According to PBE+U, Pd substituting for Cu in Cu2InAlO4 (C2/m) (25% Pd) has a total spin magnetic moment of the cell of 1 μ_B and a maximum local spin moment of 0.361 μ_B. According to DFT-PBEsol, a neutral copper interstitial in GaInSc2O6 (P-3m1) (supercell of 30 atoms) (remark: doubtful) has a total spin magnetic moment of the cell of 0.103 μ_B and a maximum local spin moment of 0.027 μ_B. At the RPBE+D3 level, lead substituting for gallium (site 1 of 2) in Al3Ga2InAs6 (Pm) (1/4 substitution) (remark: doubtful) shows a total spin magnetic moment of the cell of 0.002 μ_B and a maximum local spin moment of 0.000 μ_B. At the PBEsol+D3(BJ) level, a neutral vacancy on the germanium sublattice (site 2 of 2) in GeSi2N4 (Pm) (supercell of 28 atoms) shows a total spin magnetic moment of the cell of 3.999 μ_B and a maximum local spin moment of 0.926 μ_B. At the DFT-PBEsol level, phosphorus substituting for selenium in a sheet of MoSe2 (molybdenum diselenide) (doped with 7.14% phosphorus) (remark: doubtful) shows a total spin magnetic moment of the cell of 1 μ_B and a maximum local spin moment of 0.192 μ_B. At the LAK level, iron substituting for zinc (site 1 of 2) in Zn2CdMg3O6 (P3m1) (1/6 substitution) (remark: doubtful: the moment doesn't fit the electron count, so bands are partly filled on this k-mesh) shows a total spin magnetic moment of the cell of 4.335 μ_B and a maximum local spin moment of 3.854 μ_B. At the DFT-PBE level, a neutral vacancy on the silicon sublattice (site 1 of 2) in Ge3Si3N8 (C2) (supercell of 28 atoms) shows a total spin magnetic moment of the cell of 4 μ_B. At the DFT (LDA) level, As substituting for Sn (site 3 of 4) in SiSn (Pmm2) (25% As) (remark: doubtful) shows a total spin magnetic moment of the cell of 0.005 μ_B and a maximum local spin moment of 0.002 μ_B. According to DFT-PBEsol, S substituting for N in GaAl3N4 (P-43m) (1 in 16) (remark: doubtful) has a total spin magnetic moment of the cell of 0.307 μ_B and a maximum local spin moment of 0.002 μ_B. According to DFT-r2SCAN, nitrogen substituting for oxygen (2-fold site) in TiO2 (titania) (Pnma) (1/16 substitution) has a total spin magnetic moment of the cell of 1 μ_B and a maximum local spin moment of 0.572 μ_B. At the DFT-PBE level, lead substituting for aluminum in LiAlS2 (lithium aluminum disulfide) (R3m) (1/7 substitution) shows a total spin magnetic moment of the cell of 0.998 μ_B and a maximum local spin moment of 0.220 μ_B. According to DFT-PBEsol, vanadium substituting for molybdenum in K2MoO4 (potassium molybdate(VI)) (Fd-3m) (doped with 12.5% vanadium) has a total spin magnetic moment of the cell of 1 μ_B and a maximum local spin moment of 0.207 μ_B. According to revPBE, As substituting for Te (next to 2 Bi and 4 Sb) in a sheet of BiSbTe3 (8.33% As) (remark: doubtful) has a total spin magnetic moment of the cell of 0.037 μ_B and a maximum local spin moment of 0.008 μ_B. According to DFT-HSE06, arsenic substituting for sulfur (site 1 of 3) in ZnCd4S3Se2 (Cm) (1/9 substitution) (remark: doubtful) has a total spin magnetic moment of the cell of 0.000 μ_B and a maximum local spin moment of 0.000 μ_B. At the PBE+D3(BJ) level, a neutral selenium-on-tungsten antisite (site 1 of 4) in W4S3Se5 (P3m1) (supercell of 36 atoms) (remark: doubtful) shows a total spin magnetic moment of the cell of 0.111 μ_B and a maximum local spin moment of 0.027 μ_B. According to DFT-PBEsol, bismuth substituting for tin in SnGeSi2O8 (Pm) (1/4 substitution) (remark: doubtful: the moment doesn't fit the electron count, so bands are partly filled on this k-mesh) has a total spin magnetic moment of the cell of 0.888 μ_B and a maximum local spin moment of 0.188 μ_B.